compound & symmetry & case & functional & remark & result \\
\hline
V adatom on bare AlN(10-10) & - & - & transition-state theory on r²SCAN+rVV10 & this method missed its lab check on barriers; the search for paths was incomplete; a saddle lies slightly off the traced path; assumes that the spin changes freely along the path; the prefactor is assumed, and may be tenfold off & site-to-site jump frequency per path along the easiest direction at 25 °C 280 s⁻¹; site-to-site jump frequency per path along the easiest direction at 100 °C 41000 s⁻¹; site-to-site jump frequency per path along the easiest direction at 250 °C 1.2e+07 s⁻¹; site-to-site jump frequency per path along the easiest direction at 400 °C 2.9e+08 s⁻¹ \\
gaseous Ga2(C4H7O3)2(Me)4 in the saturated vapor over solid Ga2(C4H7O3)2(Me)4 (C4H7O3 has SMILES COC(=O)C(C)[O-]) & - & molecular crystal, space group P21, 2 formula units per primitive cell & rev-vdW-DF2 & this method missed its lab check on differences between like compounds; melting and decomposition are ignored; this method overstates metal-organics' vapor pressures, on average over tenfold; this functional's sublimation energies depend on the pseudopotentials & mole fraction in the saturated vapor at a total pressure of 1 Torr 0.94 \\
polar orthorhombic HfO$_2$ & Pca2$_1$ & $\mathrm{Ti_{Hf}}$-$\mathrm{Si_{Hf}}$ complex, lowest-energy configuration for each charge state & DFT (r2SCAN) & the supercell may bias an open shell's anisotropy; not checked against measurements & strain derivative of the defect formation energy, dE_f/dε, for biaxial tension in the (001) plane, q = -1, E$_F$ at the VBM 24 meV/%; strain coefficient of the formation energy for uniaxial stress along [100], tension positive, charge state q = -1, E$_F$ = VBM -68 meV/% \\
a perfect crystal of fluorite CoSi2 & - & pulled normal to (111) at 0 K with the lateral lattice held and no shear, in its smallest cell, which allows no slip, tension positive & RPBE & - & normal stress σ at a strain of 18% 24.6 GPa; normal stress σ at a strain of 21% 27.5 GPa; normal stress σ at a strain of 24% 29.6 GPa; normal stress σ at a strain of 27% 31.0 GPa; normal stress σ at a strain of 28.5% 31.5 GPa; normal stress σ at a strain of 29.25% 31.6 GPa \\
reaction Cu(hfac)(vtms)(g) + 1/2 N2H4(g) → Cu(s) + Hhfac(g) + vtms(g) + 1/2 NHNH(g) & - & Hhfac: hexafluoroacetylacetone (enol), hfac: hexafluoroacetylacetonate, vtms: vinyltrimethylsilane, SiC5H12 & CCSD(T) with measured sublimation enthalpies & - & ΔH_298K for the reaction 0.96 eV \\
bare Pt(111) surface & - & ordered monolayer of the amine C18H39N (R-NH2 → RNH2*, R = octadecyl), 4.28 molecules per square nanometre, with 2 in the computational cell & rev-vdW-DF2 & not checked against measurements & average reaction energy per adsorbate (uncoated surface and gas as reference, negative = favourable) -2.48 eV; areal reaction energy ΔE/A (uncoated surface and gas as reference, ΔE < 0 favorable) -10.6 eV/nm²; work function of the bare surface 5.98 eV \\
isolated Mn atom on suspended defect-free single-layer h-BN, strained 2% biaxially in tension & - & - & rev-vdW-DF2 on r²SCAN+rVV10 geometries & the same calculation in r2SCAN+rVV10 missed its lab check & −ΔE$_{ads}$ at the most stable site, relative to the free atom 0.16 eV; transition-state energy for penetration relative to the free atom 5.39 eV \\
O_i point defect near the interface of a-HfO$_2$ on a-Al$_2$O$_3$ & - & in a-Al$_2$O$_3$, 0.3 Å from interface 2, bonded to 2 Al + 1 Hf for q = 0 and 2 Al + 1 Hf for q = -2 & HISS & one site in one model; a metastable level in HSE06; includes a wider rearrangement of the stack; the defect moves or rebonds away from this site; not converged with the cell's size; the same calculation in HSE06 missed its lab check & -1/-2 CTL referenced to the VBM of amorphous HfO$_2$ 1.73 eV \\
WO$_3$ & P2$_1$/c & $\mathrm{Cd_{W}}$ & r²SCAN with HSE06 band edges & the carriers may be the host's own; a charge may not be stable & most positive stable charge state 4 e \\
[TeO(C$_2$O$_4$)(OH)$_4$]²⁻ anion in water & - & octahedral, singlet, ligand bound by 1 carboxyl O; ligand, in any protonation state: oxalate & ωB97M-V/SMD//B3LYP-D4 with no outer waters & - & HOMO eigenvalue -9.573 eV; energy of the lowest unoccupied molecular orbital (which may be diffuse) -0.129 eV; solvation energy from a continuum solvent model -811.0 kJ mol⁻¹; dipole moment μ about the centre of mass 13.03 D \\
MoSi$_2$ (C11b), (103)[010] symmetric tilt GB, Ti on Si site & - & 0.99 nm² per solute atom & DFT (PBEsol) & not checked against measurements & Rice-Wang change in work of separation per solute atom, solute at its most stable site on either fracture surface (negative if embrittling) 0.19 eV \\
alpha-quartz SiO$_2$ & P3$_2$21 & $\mathrm{Ga_{Si}}$-$\mathrm{As_{Si}}$ complex, lowest-energy configuration for each charge state & DD-r²SCAN & the supercell may bias an open shell's anisotropy; not checked against measurements & strain derivative of the defect formation energy, dE_f/dε, for biaxial tension in the (001) plane, q = +1, E$_F$ at the VBM 9 meV/%; minimum ∂E$_{form}$/∂ε over orientations, uniaxial tension along [100] with lateral relaxation, charge state +1, Fermi level at E$_v$ -5 meV/%; max. dE_f/dε over orientations (uniaxial stress ∥ [100], tensile ε > 0, q = +1, E$_F$ = E$_{VBM}$) 22 meV/% \\